Q: What does r2SCAN meta-GGA give for La4RhZn3 in P4/mmm?
A: The average La Bader charge is 1.19 e, the average Rh Bader charge is -1.54 e and the average Zn Bader charge is -1.07 e.